DFT results

C5FeO5 [C2/c, no. 15], at p = 2 GPa | r2SCAN+D3(BJ) (remark: doubtful) | electron effective mass 3.51 m_e
potassium hexaiodotellurate (K2TeI6) [R-3, no. 148] | DFT (LDA) | electron effective mass 0.50 m_e
B4P3As [I-42m, no. 121] | DFT-PBEsol (remark: doubtful) | electron effective mass 0.30 m_e
MgSn2O3 [C2/m], -2% biaxial strain in the (001) plane | HSE06+D3 | electron effective mass 0.64 m_e
Cd3GeS3Te [Amm2, no. 38], (001) plane strained biaxially by -3% | DFT-r2SCAN | electron effective mass 0.38 m_e
SnSi7C8 [R3m, no. 160], (0001) in-plane biaxial strain of +2%, no out-of-plane cell relaxation | DFT-r2SCAN | electron effective mass 0.55 m_e
BaSr2CaTe4 [P2/m, no. 10] | MS-PBEl (remark: doubtful) | electron effective mass 0.38 m_e
Sn3GeO8 [Pmmm, no. 47], (010) plane strained biaxially by +0.5% | DFT-PBEsol | electron effective mass 0.17 m_e
monoclinic benzene (C6H6) | HSE06+D3(BJ) | electron effective mass 1.41 m_e
C5N4 [R3c] | rev-vdW-DF2 (remark: doubtful) | electron effective mass 2.33 m_e
MgZrSe2 [P63/mmc, no. 194] | SOGGA11 (remark: doubtful: the gap is so narrow that the bands may be inverted) | electron effective mass 0.51 m_e
CdC2N2S2 [C2/c, no. 15] | DFT (LDA) | electron effective mass 1.30 m_e
C12H8N2O4 [P-1, no. 2], at p = 4 GPa | r2SCAN+D3(BJ) (remark: doubtful) | electron effective mass 1.16 m_e
YVIr2Sb2 [Pmn21] | mBEEF | electron effective mass 1.27 m_e
Cs3SO4Br [P-43m] | DFT-PBEsol | electron effective mass 0.46 m_e
selenium(IV) oxide (SeO2) [Cc, no. 9] | rev-vdW-DF2 (remark: doubtful: it relaxed to a cell whose proportions differ from the given one's by over 8%) | electron effective mass 1.51 m_e
KNaTl2Cl8 [I-4, no. 82], under uniaxial strain of -3% in the [100] direction, other dimensions fixed | DFT-r2SCAN | electron effective mass 0.57 m_e
aluminum monoxycarbide (Al2CO) [R-3m, no. 166] | MGGAC | electron effective mass 0.32 m_e
AuH4WNTe4 [I-4, no. 82] | rev-vdW-DF2 (remark: doubtful: two programs disagree under rev-vdW-DF2) | electron effective mass 1.06 m_e
Cl [Cmce] | DFT (LDA) | electron effective mass 1.92 m_e
KCN5O2 [Cc, no. 9], (001) in-plane biaxial strain of -1.5%, no out-of-plane cell relaxation | DFT-r2SCAN (remark: doubtful) | electron effective mass 5.09 m_e
NaLiSc2S4 [P3m1], -1.5% biaxial strain in the (0001) plane | DFT-HSE06 | electron effective mass 0.72 m_e
Mg2KAlTe4 [I-42m, no. 121] | DFT-r2SCAN | electron effective mass 0.22 m_e
TlYbS2 [P63/mmc, no. 194] | SCAN+rVV10 | electron effective mass 0.38 m_e
MgCdSn2Sb4 [I-4, no. 82] | DFT-HSE06 | electron effective mass 0.04 m_e
C4H20Al4Cl2P2O6 [P-1, no. 2] | rVV10 (remark: doubtful: the cell isn't fully relaxed) | electron effective mass 1.33 m_e
CSe2 [P42/mnm], at 3 GPa | HLE17 | electron effective mass 0.96 m_e
TaNbO5 [Pm, no. 6] | DFT (LDA) (remark: doubtful) | electron effective mass 0.52 m_e
CrGeF4 [C2/c, no. 15] | DFT-PBEsol (remark: not the ground state; doubtful) | electron effective mass 1.92 m_e
wurtz-kesterite Ag2ZnSiS4, +1.5% [001] uniaxial strain | DFT-r2SCAN | electron effective mass 0.22 m_e
wurtzite magnesium telluride, under uniaxial strain of -4.5% in the [11-20] direction, other dimensions fixed | DFT-HSE06 | electron effective mass 0.18 m_e
Ba2CdPBi [Cmc21, no. 36] | AM05 | electron effective mass 0.10 m_e